Computed values

TASK gives a near-interface V_Si in the Si(001)/SiO₂ system, interface model 3 (z = 3.4 Å into Si, with z = 0 at interface 1) (remark: one site in one model; a nearby site is lower; a lower state of another sort isn't counted; includes a wider rearrangement of the stack; the same calculation in HSE06 missed its lab check) a (0/-1) charge transition level above the Si VBM of 0.70 eV.
CCSD(T)//PBE0-D3(BJ) predicts that the gas-phase reaction [CuBr]2 → 2 CuBr (remark: not checked against measurements) has an enthalpy change of dissociation at 298 K of 233.8 kJ mol⁻¹.
rev-vdW-DF2 predicts that the reaction Ti(CH3)2Cp2* → Ti(cyclo[CCHCHCHCH])(CH3)2(Cp)* + H* on Al-terminated Al3Ti(110) precovered with 2.7 CH3CH(CH2)CH3 per nm² (1.87 nm² surface supercell) (remark: this method missed its lab check on clean surfaces' barriers; the barrier may be too high, as the path starts above the reactants' lowest state; the clean surface's value is doubtful) has a ΔE_a,app (covered − clean), with gas-phase reference states of 0.22 eV.
r2SCAN ΔSCF on HSE06 geometries gives a Ga atom (bonded to 1 H at 1.65 Å and 3 O at 1.79 to 1.89 Å; bonded to the added H; 0.6 Å into the amorphous InGa3Zn2O8 from the interface) at an O vacancy with added 2 H (charge +2; 0.9 Å into the amorphous InGa3Zn2O8 from the interface) in a stack of amorphous InGa₃Zn₂O₈ capped with amorphous Al₂O₃ (remark: atoms' shifts narrowly missed their lab check; one small model of the interface; includes a wider rearrangement of the stack) a ΔBE (Ga 2p, same atom, with defect minus without) of 0.56 eV.
ωB97M-V//ωB97X-D3(BJ) predicts that gaseous HfCp(NMe2)⁻ (anion of: (cyclopentadienyl)(dimethylamido)hafnium) has a spin multiplicity of the lowest electronic state of 2.
r2SCAN+rVV10 predicts that the reaction P=O + HF → P(F)-OH of one molecule with one P=O bond in phosphorus-doped oxide (PSG) with 1 P per 8 Si (Si₃₂P₄O₇₄ cell) (bond with min. E_TS among those tested) (remark: barely checked against measurements; the glass is a bond-switching model; probably about 0.2 eV too low, to judge by coupled cluster on molecules) has a reaction barrier measured from the molecule's most stable state beside the bond of 0.63 eV.
r2SCAN-D4//ωB97X-D3(BJ) predicts that the gas-phase reaction HfCpCl3 + Si(OOH)(OSiH3)3 → Hf(OOSi(OSiH3)3)Cl3 + CpH (second reactant: a molecular model of a hydroperoxide; surface modeled: silica) (remark: not checked against measurements; the new group bends back onto the metal, which a surface may not allow) has an enthalpy change from reactants to products at 298 K of -18.4 kJ mol⁻¹.
RPBE//rev-vdW-DF2 predicts that the reaction C2H5* → CH3* + CH2* on Cu(111) has a forward barrier E_a,fwd, referenced to the adsorbed reactant of 1.67 eV.
transition-state theory on r2SCAN+rVV10 gives the reaction MoO2Cl2 → MoO2Cl* + Cl* at a full inhibitor layer of trimethoxy(propyl)silane (bound by Si(nPr)(OMe)3 → SiC5H13O2* + CH2O* + ½ H2; 2.0 per nm²) on pristine W(110) (at a gas pressure of 10 Pa, in a 1.48 nm² simulation cell) (remark: not checked against measurements; the adsorbed precursor is ionized, so this holds only at about one per cell; the inhibitors move aside, over an unknown barrier; with estimated vibrations) a log₁₀ of the forward reaction rate per surface site (s⁻¹) at 400 °C, back reaction ignored of 4.2.
rev-vdW-DF2 gives the decomposition of surface-bound Al(CH₃CH(CH₂)CH₃)(C5H5) into adsorbed Al(CH₃CH(CH₂)CH₃) and cyclopentadienyl fragments on the (110) face of CoAl terminated by aluminum and cobalt an aluminum-carbon distance in the activated complex (bond being broken) of 2.74 Å, a magnitude of the TS imaginary frequency with the slab atoms held fixed of 135 cm^-1, a Q_ads^TS (Bader, net) of 0.10 e and a ZPE correction to E_a,fwd of -0.01 eV.
ωB97M-V//r2SCAN+rVV10 gives the reaction [C4H7O2]* + Ru(EtCp)2 → EtCp* + [C4H7O2]Ru(EtCp) (Ru(EtCp)2 = bis(ethylcyclopentadienyl)ruthenium) at a full inhibitor layer of butanoic acid (bound by nPrCOOH + OH* → C4H7O2* + H2O; 3.4 per nm²) on a-SiO₂ (4.1 OH/nm²) (1.45 nm² surface unit cell) (remark: not checked against measurements; one patch of a glass that a learned potential made; the separated products may be too high; the slab has a lower form) a reaction energy from the separated reactants to the separated products of 3.31 eV.
HSE06 on r2SCAN+rVV10 geometries gives a 4-layer stack of MoSi2N4 in AbBcBbA BcCaCcB AbBcBbA BcCaCcB stacking (atomic planes listed from the bottom, A/B/C for anions and a/b/c for cations) (remark: not checked against measurements) a layer 1 contribution to the CBM (layers counted from the bottom) of 0.00 %, a layer 2 contribution to the CBM (layers counted from the bottom) of 100 %, a layer 3 contribution to the CBM (layers counted from the bottom) of 0.00 % and a layer 4 contribution to the CBM (layers counted from the bottom) of 0.00 %.
HSE06 on r2SCAN geometries gives an O atom (bonded to 2 In and 2 Zn at 1.97 to 2.35 Å) in amorphous In-Zn oxide (In:Zn = 1:5) (defect-free, quenched sample 2) (remark: such values missed their lab check; a learned potential made the glass) a ¹⁷O quadrupolar coupling constant C_Q of -2.22 MHz.
HSE06 on r2SCAN geometries gives an O atom (neighbours Ga at 1.77 Å (which has 4 O), Ga at 1.86 Å (4 O), In at 2.10 Å (5 O); 3.3 Å from the defect) at an O vacancy (charge +2; the missing O was bonded to 1 In and 2 Ga; nearest metals Ga at 2.1 Å, In at 2.2 Å, Ga at 2.4 Å, Zn at 3.0 Å and Ga at 3.0 Å) in amorphous InGaZnO₄ generated with a cooling rate of 270 K/ps (remark: such values missed their lab check; a learned potential made the glass; includes a lasting rearrangement of the glass) a ¹⁷O quadrupolar coupling constant C_Q of 6.06 MHz and an asymmetry η_Q of the quadrupole coupling tensor of 0.69.
ωB97X-D3(BJ) predicts that gaseous pyridine⁺ (doublet, cation of: pyridine) has a least positive CH fragment charge (Hirshfeld) of 0.13 e, a highest sum of Hirshfeld atomic charges within one CH group of 0.25 e, a N partial atomic charge (Hirshfeld) of 0.10 e, a lowest Hirshfeld group spin population ρ_s(CH) of -0.02, a highest CH group spin population (Hirshfeld) of 0.08 and a N Hirshfeld spin population of 0.71.
r2SCAN gives F impurity at the Σ9 (221)[1-10] symmetric tilt grain boundary in body-centered cubic Mo (most energetically favourable interstice, solute density of one atom per 0.89 nm²) (remark: this method missed its lab check) a segregation energy ΔE_seg from a bulk Mo substitutional site (negative if bound) of -2.94 eV.
one-shot HSE06 on r2SCAN+rVV10 orbitals and geometries predicts that a substrate-free film of 2 cation layers cut parallel to (0001) from a wurtzite-type GaN crystal (P63mc) (2×2 surface unit cell, area 35 Å², 3 F⁻ added to the positively charged face and an equal number of H⁺ to the negatively charged face) (remark: this method missed its lab check; sensitive to the arrangement of H; the k-mesh can miss a band edge) has an IP (bulk VBM, P⁺ surface) of 7.88 eV and a bulk-referenced ionization potential of the negatively polarized surface of 4.95 eV.
ωB97M-V//ωB97X-D3(BJ) predicts that gaseous TiHF3 (name: trifluorohydridotitanium) has a Ti 3d contribution to the orbital occupied by the extra electron at the optimized anion geometry of 81 %, a F 2p contribution to the orbital occupied by the extra electron at the optimized anion geometry of 10 %, an added-electron orbital character not attributable to occupied free-atom shells (geometry-optimized anion) of 9 % and a r_rms of the extra electron's orbital in the relaxed anion of 1.1 Å.
ωB97X-D3(BJ) predicts that gaseous SiMe2 (name: dimethylsilicon) has a ZPVE of 1.948 eV.
HSE06 gives an Ag dopant on a B site (AgB) in hexagonal BN (remark: this charge state isn't settled) a shortest Ag–N separation, defect charge +1 of 1.96 Å, a magnitude of the Ag displacement from its lattice site for defect charge +1 of 1.29 Å, a shortest Ag–N separation, defect charge 0 of 2.09 Å, a magnitude of the Ag displacement from its lattice site for defect charge 0 of 1.23 Å, a shortest Ag–N separation, defect charge -1 of 2.10 Å and a magnitude of the Ag displacement from its lattice site for defect charge -1 of 1.21 Å.
scalar-relativistic r2SCAN gives an isolated pair of neutral Br and Tl atoms (lowest electronic state found, relative to the separate atoms) (remark: not checked against measurements) a two-body interaction energy at 0.35 Å separation of 9702.2 eV, a two-body interaction energy at 0.4 Å separation of 6703.5 eV, a two-body interaction energy at 0.45 Å separation of 4730.0 eV, a two-body interaction energy at 0.5 Å separation of 3367.5 eV, a two-body interaction energy at 0.6 Å separation of 1808.7 eV and a two-body interaction energy at 0.7 Å separation of 1052.7 eV.
r2SCAN-D4//ωB97X-D3(BJ) gives the gas-phase dissociative electron attachment e⁻ + GeF2 → GeF⁻ + F (remark: not checked against measurements) a thermodynamic threshold (T = 0 K) of 4.53 eV.
transition-state theory on r2SCAN+rVV10 predicts that the etch step (*Ge)(*GeF)(*Si)SiF + HF(g) → (*Ge)(*GeF)SiF2 + *SiH (HF breaking the Si-Si back bond) on (100) surface of Si₀.₅Ge₀.₅ in the 2×1 reconstruction with one F at each end of every dimer (reactant geometry at Si: r(Si–F) = 1.59, r(Si–Si) = 2.35, r(Si–Ge) = 2.39 and 2.47 Å, scissile bond 2.35 Å, A_cell = 1.22 nm²) (remark: this method missed its lab check on barriers; one random arrangement of the alloy) has a log₁₀ of the barrier-crossing rate (s⁻¹ per free site) from the gas phase at 25 °C and 1 Torr of -14.3, a log₁₀ of the barrier-crossing rate (s⁻¹ per free site) from the gas phase at 250 °C and 1 Torr of -7.0, a log₁₀ of the barrier-crossing rate (s⁻¹ per free site) from the gas phase at 600 °C and 1 Torr of -3.0, a log10 of the rate constant in s⁻¹ for passage from the adsorbed state through the TS at 25 °C of -13.8, a log10 of the rate constant in s⁻¹ for passage from the adsorbed state through the TS at 250 °C of -2.5 and a log10 of the rate constant in s⁻¹ for passage from the adsorbed state through the TS at 600 °C of 3.5.
ωB97M-V/SMD//B3LYP-D4 gives the aqueous cleavage of the Si-C bond of SiF-CH2 at a corner of the cage Si4(CH2)6, whose other corners bear H (a cluster model of SiC) by F⁻ (3 additional explicit water molecules, 1 M etchant, associative mechanism) (remark: this method missed its lab check) a ΔE‡_elec(gas) contribution to ΔG‡ (25 °C) of 20.2 kJ mol⁻¹, a continuum solvation contribution to the Gibbs energy of activation at 25 °C of 91.2 kJ mol⁻¹, a ΔZPE‡ at 25 °C of -1.4 kJ mol⁻¹, a thermal enthalpy correction to ΔG‡ (excluding ZPE) at 25 °C of 0.2 kJ mol⁻¹ and a −TΔS‡ at 25 °C of 54.4 kJ mol⁻¹.
PBE0-D3(BJ)//ωB97X-D3(BJ) gives the gas-phase reaction e + RuBr(CO)₄ → Ru(CO)₄ + Br⁺ + 2e (remark: not checked against measurements) a thermodynamic threshold (T = 0 K) of 14.17 eV.
LDA gives polar Pca2₁ ZrO₂ with cation-site fractions of 3.12% Ba and 6.25% Ta (cell and ions relaxed to zero stress, single Zr₂₉Ta₂BaO₆₄ SQS cell, single-domain state, 1 along the long axis, 3 along P measured from the fluorite phase) (remark: not checked against measurements) a C44 of 83 GPa, a C55 of 89 GPa and a C66 of 122 GPa.
scalar-relativistic CCSD(T) predicts that an isolated neutral Cs–Os atom pair (lowest electronic state found, relative to the separated-atom limit) (remark: not checked against measurements) has a two-body interaction energy at 0.45 Å separation of 6116.1 eV, a two-body interaction energy at 0.5 Å separation of 4406.8 eV, a two-body interaction energy at 0.6 Å separation of 2453.1 eV, a two-body interaction energy at 0.7 Å separation of 1419.8 eV, a two-body interaction energy at 0.8 Å separation of 847.8 eV and a two-body interaction energy at 0.9 Å separation of 527.3 eV.
harmonic transition-state theory on optB88-vdW//rev-vdW-DF2 gives SiF₂* → SiF* + F* on Ru/Si-terminated RuSi(110) with the CsCl structure (remark: the same calculation in rev-vdW-DF2 missed its lab check on barriers; no saddle, and the path may rise further) a base-10 logarithm of the forward reaction rate constant in s⁻¹ at 200 °C of 4.1, a base-10 logarithm of the forward reaction rate constant in s⁻¹ at 300 °C of 5.6, a base-10 logarithm of the forward reaction rate constant in s⁻¹ at 400 °C of 6.6, a common logarithm of the rate constant of the back reaction in s⁻¹ per site, at 300 °C and unit coverages of 11.6 and a log10 of the reactive sticking coefficient at 300 °C of 0.0.
ωB97M-V/C-PCM//B3LYP-D4 predicts that H₃PO₄-mediated Si–N bond cleavage in the Si(NH₂)₃-NHSi(NH₂)₃ cluster model of SiN_x in water (3 additional explicit water molecules, 1 M etchant, associative mechanism) (remark: this method missed its lab check; the change with temperature is unreliable; probably overstates the barrier, as another protonated group would leave first; ωB97M-V's Si-N barriers are far below those from measured etch rates) has a log10 of the pseudo-first-order Eyring rate constant per bond in s⁻¹ at 80 °C and 1 mol/L etchant of 5.9 and a log10 of the pseudo-first-order Eyring rate constant per bond in s⁻¹ at 160 °C and 1 mol/L etchant of 7.2.
HSE06 (partly with r2SCAN force constants) + T-matrix and Boltzmann transport predicts that Cu on Mg's site in MgO (Fm-3m) (charge -1, no free-carrier scattering, 1e20 defects/cm³) (remark: the same calculation in r2SCAN missed its lab check on dopants that give free carriers) has an average inverse relaxation time for phonon-defect scattering at 2 THz (mass term only) of 0.29 ns⁻¹, an average inverse relaxation time for phonon-defect scattering at 3 THz (mass term only) of 2.1 ns⁻¹, an average inverse relaxation time for phonon-defect scattering at 4 THz (mass term only) of 12 ns⁻¹, an average inverse relaxation time for phonon-defect scattering at 6 THz (mass term only) of 170 ns⁻¹, an average inverse relaxation time for phonon-defect scattering at 8 THz (mass term only) of 37 ns⁻¹ and an average inverse relaxation time for phonon-defect scattering at 12 THz (mass term only) of 18 ns⁻¹.
HSE06-D3(BJ)//r2SCAN+rVV10 with a CCSD(T) cluster correction predicts that the reaction Si2H6(g) → SiH3* + SiH3* (dissociative adsorption) at the two atoms of one dimer (bare Si and bare Si) on otherwise H-covered Si(001)-2×1, with one C atom in the nearest like top site that isn't bonded to the site (2.36 nm² cell) (remark: r2SCAN+rVV10 missed its lab check on barriers) has an activation barrier from the adsorbed state of 0.47 eV, a saddle-point energy relative to the separated reactants of 0.09 eV, a reverse activation energy of 2.77 eV and an overall kinetic barrier (largest cumulative energy climb between any state and a later one) of 0.47 eV.
r2SCAN+rVV10 predicts that polar orthorhombic ZrO₂ (S.G. 29, Pca21), 6.25% O site vacancies, uncompensated (Zr₃₂O₆₀ periodic cell, no epitaxial constraint, relaxed lattice) has an effective coordination of Zr atoms of 6.3, a mean bond length at Zr sites of 2.141 Å, an effective coordination of O atoms of 3.4 and a mean bond length at O sites of 2.139 Å.